amorphous InGaZnO4 of low density (4.75 g/cm³), O atom (bonded to 1 In and 2 Zn; 2.94 Å from the defect) at interstitial H (charge -1; as H on metal; nearest metals Zn at 1.7 Å, In at 1.9 Å, In at 3.4 Å, Zn at 3.5 Å and Ga at 3.5 Å) / r²SCAN (remark: not checked against measurements; a learned potential made the glass; usually not the lowest form at this charge; includes a lasting rearrangement of the glass; without the cell's charged background, about 0.2 eV higher per unit of positive charge; with the core hole its sign may differ) / initial-state contribution to the O 1s binding energy shift from the average over O atoms in the defect-free film -0.82 eV / initial-state ΔBE(O 1s) vs. the same atom without the defect -0.42 eV